We ran r2SCAN+rVV10 on AgAl5Se8 in P-42m and found that its vibrational contribution to the free energy at 50 K is 37 meV atom⁻¹, its vibrational contribution to the free energy at 100 K is 32 meV atom⁻¹, its vibrational contribution to the free energy at 200 K is 13 meV atom⁻¹, its vibrational contribution to the free energy at 298 K is -16 meV atom⁻¹, its vibrational contribution to the free energy at 600 K is -146 meV atom⁻¹ and its vibrational contribution to the free energy at 1000 K is -378 meV atom⁻¹.